DFT results

transition-state theory on optB88-vdW//r2SCAN+rVV10 run on methylated amorphous SiO2 (a model of SiOCH), with 2.8 Si-CH3 and 1.4 OH per nm², HfI4 adsorbed, 1.45 nm² cell, gas at 10 Pa (remark: not checked against measurements; one patch of a glass that a learned potential made; the slab may have a lower form) finished: log₁₀ of the equilibrium fractional surface coverage of the undissociated molecule at 250 °C, reactions excluded = -5.1
transition-state theory on optB88-vdW//r2SCAN+rVV10 run on amorphous Si3N4 with 4.3×10¹⁴ cm⁻² NH2 and 4.3×10¹⁴ cm⁻² NH, RuO4 adsorbed on a full inhibitor layer of pivalic acid (bound by tBuCOOH + NH2* → C5H9O2* + NH3; 3.4 per nm²), less one molecule per cell,, 1.16 nm² supercell, gas pressure 10 Pa (remark: not checked against measurements; one patch of a glass that a learned potential made; the slab has a lower form; with estimated vibrations) finished: log₁₀ of the equilibrium fractional surface coverage of the undissociated molecule at 250 °C, reactions excluded = -4.3
transition-state theory on optB88-vdW//r2SCAN+rVV10 run on clean W(110), trimethylaluminium adsorbed on a full inhibitor layer of butanethiol (bound by BuSH → C4H9* + S* + ½ H2; 2.7 per nm²), less one molecule per cell,, 1.48 nm² supercell, gas pressure 10 Pa (remark: not checked against measurements; with estimated vibrations) finished: log₁₀ of the equilibrium fractional surface coverage of the undissociated molecule at 250 °C, reactions excluded = -0.2
transition-state theory on r2SCAN+rVV10 run on clean Ru(0001), HfI4 adsorbed on a full inhibitor layer of 3-hexyne (bound by hexyne → C6H9* + ½ H2; 3.2 per nm²), less one molecule per cell,, 1.57 nm² supercell, gas pressure 10 Pa (remark: not checked against measurements; it binds more strongly between the inhibitors; with estimated vibrations) finished: log₁₀ of the equilibrium fractional surface coverage of the undissociated molecule at 250 °C, reactions excluded = -9.6